DFT results

compound, symmetry, system, theory, remark, result
ZrTa2Al4, I4/mmm, "neutral Zr-on-Al antisite, 28-atom cell", OFR2, -, mean density of states in a window of roughly ±0.4 eV centred on E_F 0.519 states/eV per atom
LaCu2Sb2Se2O4, I4/mmm, "Li substituting for Cu, 1 in 8", SOGGA, -, mean density of states in a window of roughly ±0.4 eV centred on E_F 0.273 states/eV per atom
SrPdZnGe2, I-4m2, -, MS-PBEl, -, mean density of states in a window of roughly ±0.4 eV centred on E_F 0.331 states/eV per atom
alpha-Pt2Si, -, "lead incorporated on the silicon sublattice, 1-in-8 replacement", PBEsol, -, mean density of states in a window of roughly ±0.4 eV centred on E_F 0.269 states/eV per atom
TaSn3S7Se, P3m1, -, r2SCAN+D3(BJ), -, mean density of states in a window of roughly ±0.4 eV centred on E_F 0.182 states/eV per atom
Al5Ge, Cmmm, "neutral interstitial boron, 36-site supercell", HSE06, -, mean density of states in a window of roughly ±0.4 eV centred on E_F 0.334 states/eV per atom
InZr2S4, P2/m, -, MS1, -, mean density of states in a window of roughly ±0.4 eV centred on E_F 0.340 states/eV per atom
AlB3N3As, Pm, -, PBEsol, -, mean density of states in a window of roughly ±0.4 eV centred on E_F 0.158 states/eV per atom
AuPdZr4, P4/mmm, -, r2SCAN, -, mean density of states in a window of roughly ±0.4 eV centred on E_F 0.606 states/eV per atom
In4Au3, I-43d, "neutral indium-on-gold antisite, 28-site supercell", rMS-RPBEl, -, mean density of states in a window of roughly ±0.4 eV centred on E_F 0.337 states/eV per atom
PtCr4Mo, F-43m, "neutral molybdenum-on-platinum antisite, 24-site supercell", PBEsol, -, mean density of states in a window of roughly ±0.4 eV centred on E_F 0.996 states/eV per atom
Rh2CaBaGe2, P4mm, "arsenic incorporated on the germanium sublattice (site 2 of 2), 1-in-8 replacement", r2SCAN, "doubtful: the average over energy may be far from the value at the Fermi level itself, and can even change the other way", mean density of states in a window of roughly ±0.4 eV centred on E_F 0.474 states/eV per atom
Cr3Zr2Si, P6_3/mmc, -, HSE06, -, mean density of states in a window of roughly ±0.4 eV centred on E_F 0.681 states/eV per atom
Mo8W, I4/mmm, "neutral molybdenum-site vacancy (next to 6 Mo and 2 W), 27-site supercell", LDA, doubtful, mean density of states in a window of roughly ±0.4 eV centred on E_F 0.696 states/eV per atom
Sc2ZrS3, P63/mmc, "neutral S vacancy (next to 3 Sc and 3 Zr), 36-atom cell", r2SCAN, -, mean density of states in a window of roughly ±0.4 eV centred on E_F 0.485 states/eV per atom
BaCaAu10, Pmmm, "neutral O interstitial, 24-atom cell", rMS-RPBEl, -, mean density of states in a window of roughly ±0.4 eV centred on E_F 0.288 states/eV per atom
Al5Cu3Co, C2, -, r2SCAN, -, mean density of states in a window of roughly ±0.4 eV centred on E_F 0.395 states/eV per atom; spin polarization ratio near the Fermi energy -19.13 %; largest on-site spin moment 1.725 Bohr magnetons
NbTi2CN2, I4mm, -, r2SCAN, -, mean density of states in a window of roughly ±0.4 eV centred on E_F 0.339 states/eV per atom
CuPtScMg, F-43m, -, TASK, -, mean density of states in a window of roughly ±0.4 eV centred on E_F 0.503 states/eV per atom
Li2Cd2Ti, P4/m, -, LDA, -, mean density of states in a window of roughly ±0.4 eV centred on E_F 0.796 states/eV per atom; spin polarization ratio near the Fermi energy 23.17 %; largest on-site spin moment 1.141 Bohr magnetons
Ni5Pt6P, Immm, "palladium incorporated on the nickel sublattice (site 3 of 3), 20% Pd doping", PBEsol, -, mean density of states in a window of roughly ±0.4 eV centred on E_F 1.266 states/eV per atom; spin polarization ratio near the Fermi energy -33.59 %; M_tot per cell 3.466 Bohr magnetons; largest on-site spin moment 0.708 Bohr magnetons
InV4Nb, F-43m, -, PBEsol, -, mean density of states in a window of roughly ±0.4 eV centred on E_F 1.231 states/eV per atom
Mo6Ti2CN3, C2, "oxygen incorporated on the nitrogen sublattice (next to 6 Mo), 1-in-9 replacement", PBEsol, -, mean density of states in a window of roughly ±0.4 eV centred on E_F 0.492 states/eV per atom
PtCoO2, R-3m, "Si substituting for Co, 1 in 7", r2SCAN, -, mean density of states in a window of roughly ±0.4 eV centred on E_F 0.399 states/eV per atom
Al3Ni2TaTiSi, Pmm2, -, r2SCAN, -, mean density of states in a window of roughly ±0.4 eV centred on E_F 0.617 states/eV per atom; G_Hill 63.62 GPa; Hill Young's modulus E_H 168.1 GPa; polycrystalline Poisson's ratio ν (Hill average) 0.322; aggregate compressional wave velocity V_P 6.000 km s⁻¹; transverse acoustic velocity v_T in polycrystalline form 3.078 km s⁻¹
A15 Mo3Al, Pm-3n, -, r2SCAN-L, -, mean density of states in a window of roughly ±0.4 eV centred on E_F 0.450 states/eV per atom
L12 Pd3Mn, -, "neutral palladium-on-manganese antisite, 32-site supercell", HISS, -, mean density of states in a window of roughly ±0.4 eV centred on E_F 0.326 states/eV per atom; largest on-site spin moment 4.577 Bohr magnetons
Ti2Al4C5, R-3m, "neutral titanium-site vacancy, 33-site supercell", PBEsol, -, mean density of states in a window of roughly ±0.4 eV centred on E_F 0.323 states/eV per atom
In8P7As, Pmmm, "neutral In vacancy (site 3 of 4), 32-atom cell", HSE06, -, mean density of states in a window of roughly ±0.4 eV centred on E_F 0.434 states/eV per atom
SrLa2Ir6Si6, Fmmm, -, r2SCAN, -, mean density of states in a window of roughly ±0.4 eV centred on E_F 0.322 states/eV per atom; excess enthalpy over a mechanical mixture of I4/mmm SrIr2Si2 and I4/mmm LaIr2Si2 1.462 meV/atom
Al2In2N3P, Pm, "neutral aluminum-site vacancy (next to 3 N and 1 P), 32-site supercell", r2SCAN, -, mean density of states in a window of roughly ±0.4 eV centred on E_F 0.239 states/eV per atom
Cu3Co7, P3m1, -, r2SCAN, -, mean density of states in a window of roughly ±0.4 eV centred on E_F 0.658 states/eV per atom; spin polarization ratio near the Fermi energy -59.19 %; largest on-site spin moment 1.791 Bohr magnetons